Calculated properties

ordered MoS<sub>1.5</sub>Se<sub>0.5</sub> (P2<sub>1</sub>/m), +1.5% uniaxial strain along [010], other dimensions held by GFN1-xTB (tight binding) (remark: doubtful: it relaxed to a cell whose proportions differ from the given one's by over 8%) -> electron effective mass 0.83 electron masses
TiMg<sub>2</sub>GeO<sub>6</sub> (R3), +0.8% uniaxial strain along [0001] by DFT (LDA) -> electron effective mass 1.28 electron masses
MnWO4 (P2/c) by DFT-PBEsol -> electron effective mass 1.66 electron masses
InGaO3 (I4/mcm), at 7.5 GPa by DFT (r2SCAN) -> electron effective mass 0.20 electron masses
Ta3SbO10 (Pmm2) by PBE+U -> electron effective mass 0.63 electron masses
ordered Sn<sub>0.3</sub>Ge<sub>0.4</sub>Si<sub>0.3</sub> (Cm) by r2SCAN+rVV10 -> electron effective mass 0.14 electron masses
ordered CdS<sub>0.75</sub>Se<sub>0.25</sub> (P-43m), -1% uniaxial strain along [110] by GLLB-SC -> electron effective mass 0.14 electron masses
α-Al2O3 (R-3c), -3.6% biaxial strain in the (0001) plane, other dimensions held by LAK -> electron effective mass 0.41 electron masses
NbTaLi<sub>2</sub>O<sub>6</sub> (R3) by DFT-PBE (remark: doubtful) -> electron effective mass 3.24 electron masses
AlLuTa2O8 (P2) by SCAN -> electron effective mass 2.46 electron masses
monoclinic AlGaIn4P6 (Cm, #8) by PBE+D3(BJ) -> electron effective mass 0.09 electron masses
SnTiPb<sub>2</sub>O<sub>6</sub> (Amm2), +6.75% shear strain between [001] and [010] by DFT-PBE -> electron effective mass 0.44 electron masses
TiZrCaSrO<sub>6</sub> (P-42c) by DFT (LDA) (remark: doubtful) -> electron effective mass 1.05 electron masses
MnPSe<sub>3</sub> (C2/m) by rev-vdW-DF2 -> electron effective mass 1.51 electron masses
monoclinic HfO<sub>2</sub> (P2<sub>1</sub>/c), at 9 GPa by GLLB-SC -> electron effective mass 1.37 electron masses
In4Te2SeS (Cm) by DFT-PBE -> electron effective mass 0.76 electron masses